First-principles data

Within r²SCAN, yttrium substituting for aluminum next to carbon substituting for aluminum in α-aluminium oxide (R-3c, No. 167) (in the q = -1 charge state) (remark: such values missed their lab check, which had only other elements) is found to have an Al 2p initial-state CLS (binding-energy scale, perfect-crystal reference) of one atom at a distance of 3.0 Å from the defect centre of -1.15 eV, an Al 2p initial-state CLS (binding-energy scale, perfect-crystal reference) of one atom at a distance of 3.4 Å from the defect centre of -0.32 eV and an Al 2p initial-state CLS (binding-energy scale, perfect-crystal reference) of one atom at a distance of 3.6 Å from the defect centre of -1.00 eV.